| formula | symmetry | method | calculated widest DOS gap near the Fermi level E_F [eV] | calculated energy gap between occupied and unoccupied states [eV] |
|---|---|---|---|---|
| triclinic FeAsO4 | P-1, no. 2 | DFT-LDA | 1.141 | 1.141 |